Calculated properties

## reaction Ir(C2H4)2(Cp)* → Ir(C2H4)2* + (Cp)* on Ir(211) precovered with 1.6 (Cp) per nm², 1.82 nm² of surface per periodic cell
rev-vdW-DF2 results
remark: the barrier may be too high, as the path starts above the reactants' lowest state; the saddle has no imaginary mode on a rigid slab
d(Ir–C) at the transition state for the bond being cleaved: 2.50 Å
net Bader charge of the adsorbate at the transition state: -0.49 e
zero-point energy correction to the forward activation energy: -0.12 eV